Calculated properties

Calculations on O-site C near the a-HfO₂/a-InGaZn₄O₇ interface (0.2 Å into the a-HfO₂ from interface 1) with hybrid DFT (HSE06) (remark: one site in one model; shallow levels aren't counted; includes a wider rearrangement of the stack; its depth differs with its charge) yield a thermodynamically stable charge state with EF at the valence band maximum of amorphous InGaZn₄O₇ of 6 e and a stable charge state at the CBM of amorphous InGaZn₄O₇ of 4 e.